Simulation summary

ZrHf3O8 (space group Pmmm), neutral O vacancy (site 4 of 4), 24-atom cell
functional: PW91
calculated largest energy gap near the Fermi level: 2.369 eV
calculated highest occupied to lowest unoccupied eigenvalue gap: 0.859 eV

ScGeBiTe4 (space group R3m)
functional: GLLB-SC
calculated largest energy gap near the Fermi level: 1.364 eV
calculated highest occupied to lowest unoccupied eigenvalue gap: 1.364 eV

tetragonal Li4NF (space group I4_1/a, no. 88), neutral F interstitial, supercell of 24 atoms
functional: HSE
calculated largest energy gap near the Fermi level: 2.568 eV
calculated highest occupied to lowest unoccupied eigenvalue gap: 0.000 eV
total magnetization of the cell: 1 Bohr magnetons
max. atomic spin moment m_s: 0.264 Bohr magnetons

trigonal Mo3WS5Se3 (space group P3m1, no. 156)
functional: HSE
calculated largest energy gap near the Fermi level: 1.149 eV
calculated highest occupied to lowest unoccupied eigenvalue gap: 1.149 eV

monoclinic Bi2Sb2STe5 (space group Cm, no. 8)
functional: r2SCAN+D3(BJ)
calculated largest energy gap near the Fermi level: 0.410 eV
calculated highest occupied to lowest unoccupied eigenvalue gap: 0.410 eV

Si5GeN8 (space group Pm), neutral N vacancy (site 8 of 8), 28-atom cell
functional: GGA-PBEsol
calculated largest energy gap near the Fermi level: 1.512 eV
calculated highest occupied to lowest unoccupied eigenvalue gap: 0.000 eV

trigonal MgCdS2 (space group P3m1, no. 156), neutral S interstitial, supercell of 36 atoms
functional: HSE06@PBE
calculated largest energy gap near the Fermi level: 2.870 eV
calculated highest occupied to lowest unoccupied eigenvalue gap: 2.870 eV

orthorhombic Rb2Pt3S4 (space group Fmmm, no. 69)
functional: PBE0@PBE
calculated largest energy gap near the Fermi level: 3.196 eV
calculated highest occupied to lowest unoccupied eigenvalue gap: 3.196 eV

tetragonal disodium tetrasulfide (space group I-42d, no. 122)
functional: AM05
calculated largest energy gap near the Fermi level: 1.958 eV
calculated highest occupied to lowest unoccupied eigenvalue gap: 1.958 eV

trigonal Ga5AlAs6 (space group P3m1, no. 156), In atom occupying a Ga lattice site (site 3 of 5), sublattice concentration 1/15
functional: PBE+D4
calculated largest energy gap near the Fermi level: 0.496 eV
calculated highest occupied to lowest unoccupied eigenvalue gap: 0.496 eV

trigonal MgSn2SSe2 (space group P-3m1, no. 164), neutral Mg vacancy, supercell of 24 atoms
functional: HSE
calculated largest energy gap near the Fermi level: 0.638 eV
calculated highest occupied to lowest unoccupied eigenvalue gap: 0.638 eV

monoclinic Y2Sc3AlN6 (space group C2/m, no. 12), neutral Sc vacancy (site 2 of 2), supercell of 36 atoms
functional: PBE0
remark: doubtful: the moment doesn't fit the electron count, so bands are partly filled on this k-mesh
calculated largest energy gap near the Fermi level: 0.968 eV
calculated highest occupied to lowest unoccupied eigenvalue gap: 0.000 eV
total magnetization of the cell: 1.5 Bohr magnetons
max. atomic spin moment m_s: 0.311 Bohr magnetons

hexagonal NaPt2Se3 (space group P6_3mc, no. 186), neutral Pt vacancy (4-fold site), supercell of 24 atoms
functional: PBE0
calculated largest energy gap near the Fermi level: 0.919 eV
calculated highest occupied to lowest unoccupied eigenvalue gap: 0.919 eV

TiSiO4 (space group P321), N substituting for O (next to 1 Si and 1 Ti), 4.17% N
functional: PBE0
remark: doubtful
calculated largest energy gap near the Fermi level: 2.638 eV

zinc-blende AlP (space group F-43m), neutral Li interstitial, 32-atom cell
functional: LAK
calculated largest energy gap near the Fermi level: 2.359 eV
calculated highest occupied to lowest unoccupied eigenvalue gap: 0.000 eV
experimental value: undoped AlP (zinc blende, F-43m): band gap 2.43 eV (298 K)

trigonal germanium(IV) nitride (space group P31c, no. 159), O atom occupying a N lattice site (site 4 of 4), sublattice concentration 1/16
functional: GGA-PBE
calculated largest energy gap near the Fermi level: 1.622 eV
calculated highest occupied to lowest unoccupied eigenvalue gap: 0.000 eV